Q: What does HSE06 hybrid DFT give for Ba2Ca2Ag4AsP3 in #8 (remark: doubtful: it includes the strain energy of another functional's geometry)?
A: The ΔH_mix relative to BaCaAg2As2 (P-3m1) and BaCaAg2P2 (P-3m1) is 2.191 meV atom⁻¹.

Q: What does r2SCAN+D3(BJ)-ATM+SOC give for BaCaAg2AsP in #12 (remark: doubtful: it includes the strain energy of another functional's geometry)?
A: The ΔH_mix relative to BaCaAg2As2 (P-3m1) and BaCaAg2P2 (P-3m1) is 1.442 meV atom⁻¹.